Computed values

formula & space group & case & theory & remark & result \\
\hline
quartz (SiO$_{2}$) & P3$_{2}$21, trigonal & (F$_{O}$–P$_{Si}$) defect complex, charge 0, atom: F with 1 Si at 1.58 Å, part of the defect & HSE06 ΔSCF on r2SCAN geometries & such values missed their lab check, which had only other elements & F 1s XPS chemical shift vs. F on the O site (q = +1) -4.16 eV \\
baddeleyite-type HfO$_{2}$ & - & (F$_{O}$–V$_{Hf}$) defect complex, charge -3, on the O site with 3 Hf at 2.04 to 2.14 Å, atom: F with 2 Hf at 2.06 to 2.16 Å and 2 O at 2.49 to 2.67 Å, part of the defect & HSE06 ΔSCF on r2SCAN geometries & such values missed their lab check, which had only other elements & F 1s XPS chemical shift vs. F on the O site (q = +1) -2.01 eV \\
pristine α-Al$_{2}$O$_{3}$(0001) & - & F atom (in C2F3O2; bonded to C, and to Al of the surface) of reacted CF3COOH (split into C2F3O2 (on Al) and H (on O)), coverage 0.73 per nm² & PBEsol ΔSCF on r2SCAN+rVV10 geometries & not checked against measurements; other products may be lower & F 1s binding energy minus that of F bonded to C in gaseous CF$_{3}$COOH -0.95 eV \\